First-principles data

[r²SCAN+rVV10] monoclinic NbWS2Te2 (space group Cm, monoclinic): density of states within about 0.2 eV of the Fermi level = 0.601 states/eV per atom
[DFT-PBE] ordered W0.5Mo0.5Te2, antimony on the molybdenum site in a sheet, sublattice concentration 1/6: lattice constant a = 3.555 Å, lattice constant b = 6.468 Å, height between the outermost atoms = 4.203 Å, mean distance from the doped site to its 8 nearest neighbours = 3.126 Å, change in area per atom = 3.966 %
[DFT-PBEsol] Ta2Nb2AsP3 (space group C2), Si substituting for P (next to 4 Nb and 2 Ta), 8.33% Si: density of states within about 0.4 eV of the Fermi level = 0.262 states/eV per atom
[DFT (LDA)] face-centered cubic Ru, iron substitutional, sublattice concentration 1/27: density of states within about 0.4 eV of the Fermi level = 1.057 states/eV per atom, spin polarisation near the Fermi level = -1.79 %, net spin moment of the cell = 0.836 μB, largest spin moment on one atom = 1.229 μB
[DFT-PBEsol] Si2GeSn (space group P3m1), (11-20) surface, 8.1 Å film, hydrogen-capped: distance between the film's outermost nuclei other than H = 6.305 Å, shortest distance between two atoms other than H = 2.359 Å
[DFT-PBE] monoclinic ordered Ge0.2Si0.8 (space group C2/m, monoclinic), arsenic on the germanium site, sublattice concentration 1/6 (remark: doubtful: it includes the strain energy of another functional's geometry): substitution energy = 0.6 eV
[PW91] wurtzite InSb(10-10) (space group P63mc, hexagonal), slab thickness = 4.0 Å: electron affinity = 3.5 eV; vs measured: InSb (cubic, F-43m): electron affinity 4.59 eV
[DFT-PBE] cubic Ca2Si(111) (space group Fm-3m, cubic), slab thickness = 4.1 Å (remark: doubtful: it includes the strain energy of another functional's geometry): surface energy = 0.5 J/m2
[DFT-HSE06] tetradymite-type Sb2SeTe2 (space group R-3m), sheet, 2 layers: ionization energy = 4.9 eV
[DFT-PBEsol] trigonal HfTaNbC3 (space group P3m1, trigonal), vanadium on the tantalum site, sublattice concentration 1/4: density of states within about 0.4 eV of the Fermi level = 0.319 states/eV per atom
[PBE+D3(BJ)] monoclinic NbWS4 (space group Cm, monoclinic), 2D sheet, number of layers: 2: work function = 5.9 eV
[DFT-r2SCAN] trigonal Sn3CGe2(11-20) (space group P3m1, trigonal), slab thickness = 6.2 Å: work function = 4.6 eV
[DFT-PBE] Co (space group Fm-3m): net magnetic moment = 1.6 μB/atom; vs measured: saturation moment per atom 1.7 μB (close-packed cubic)
[r²SCAN+rVV10] rhombohedral TiCrC2(11-20) (space group R-3m, rhombohedral), slab thickness = 7.3 Å (remark: doubtful: it includes the strain energy of another functional's geometry): surface energy = 3.3 J/m2
[PBEsol+D3(BJ)] rhombohedral ordered In0.5Ga0.5Se (space group R3m, rhombohedral), 2D sheet, number of layers: 4: calculated band gap = 0.5 eV
[PET-OMat-S (machine-learned potential)] rhombohedral ordered Sc0.125Ga0.375Al0.5N (space group R-3m, rhombohedral): volume = 9 Å³/atom